Au$_2$Cu (I4/mmm)
functional: GGA-PBEsol
remark: without LO-TO splitting
highest zone-center phonon: 201 cm⁻¹